Calculated properties

C6H14Se5 (space group C2, No. 5), at p = 3 GPa; HSE06+D3; electron effective mass 0.84 electron masses
Al2Ga6S3Se5 (space group P3m1, No. 156), at p = 3 GPa; GW (G₀W₀@r2SCAN); computed band gap 1.68 eV